DFT results

Sr3Fe2GaO9 (P-3m1) by r2SCAN+U => formation energy -2.26 eV/atom
Sr2MgAu3Sb4 (P-4m2) by r2SCAN+rVV10 => formation energy -0.62 eV/atom
monoclinic Na2BaNpCl8 (#10) by r2SCAN+rVV10 => formation energy -2.32 eV/atom
monoclinic CeP2 (#14) by r2SCAN => formation energy -1.21 eV/atom
orthorhombic CsTl2SrCl5 (#71) by r2SCAN+rVV10 => formation energy -1.96 eV/atom
monoclinic CuInZrSe3 (#11) by r2SCAN => formation energy -0.95 eV/atom
triclinic CsPr(CO3)2 (#2) by r2SCAN => formation energy -2.29 eV/atom
RbNiSbF6 (P3) by r2SCAN+U => formation energy -2.52 eV/atom
monoclinic ScHf3Zr6 (#12) by r2SCAN => formation energy 0.04 eV/atom
Cs3AcTa2O8 (P-3m1) by r2SCAN => formation energy -2.88 eV/atom
monoclinic Li2MnCr(PO4)2 (#11) by r2SCAN+U => formation energy -2.47 eV/atom
Fr3PdF5 (P4/mbm) by r2SCAN => formation energy -2.43 eV/atom
RbAsS3 (P21) by r2SCAN+rVV10 => formation energy -0.65 eV/atom
Pt8In2As (P4/mmm) by r2SCAN => formation energy -0.42 eV/atom
monoclinic SrMnP2O7 (#14) by r2SCAN+U => formation energy -2.80 eV/atom
hexagonal Ti3Rh2Au3 (#189) by r2SCAN => formation energy -0.61 eV/atom